| Compound | Space group | System | Method | Calculated E$_{gap}$ [eV] |
|---|---|---|---|---|
| C$_{6}$H$_{11}$NSe$_{5}$ | P1 | - | HSE06+D3(BJ) | 2.4 |
| Cs$_{2}$PbTe$_{2}$ (cesium lead telluride) | Ibam | -2.4% isotropic strain within the (001) plane | PBEsol | 1.6 |